Calculated properties

SiFI₂* on the Si-terminated hexagonal MoSi₂(101̄1) surface by rev-vdW-DF2 (remark: this method missed its lab check; an adsorbate has partly split) => formation energy (gas-phase reference states: HF, SiH₄, HI, H₂) -3.75 eV
CHCHCHCHCHCO(ads) on Rh(111) by optB88-vdW//rev-vdW-DF2 (remark: the same calculation in rev-vdW-DF2 missed its lab check) => reaction energy to form it from the gases CH₄, H₂O and H₂ 5.41 eV